Formula  Symmetry  Case  Theory  Surface energy γ [J/m^2]
triclinic TcAs4(01-1) surface  P-1  -  r2SCAN meta-GGA  0.85
cubic Mg2CrO4(211) surface  Fd-3m  -  r2SCAN meta-GGA  1.58
tetragonal Co3NiPt5(001) surface  I4mm  -  r2SCAN meta-GGA  1.64
MnPdPt  Pnma  (210) surface  r2SCAN meta-GGA  1.62
Sb2TeS2  P2/c  (100) surface  r2SCAN+rVV10  0.16
MgSc2NbO5N  P1  (121) surface  r2SCAN meta-GGA  1.53
tetragonal CdIn2SnBi4(001) surface  I-42m  -  r2SCAN+rVV10  0.48
LaCo4Ru  Cmmm  (100) surface  DFT (PBEsol)  2.00